{"formula": "S interstitial solute at the 70° (10 6̄ 4̄ 1)/(8 6̄ 2̄ 9̄) asymmetric GB in hcp-Ru", "case": "site ranked 55 of 76 by stability with a machine-learned interatomic potential (1 = most stable), 0.99 solute atoms/nm²", "xc": "PBEsol", "remark": "not checked against measurements", "solute energy relative to that at its most favourable site in bulk Ru (negative values indicate a segregation tendency) [eV]": -0.87}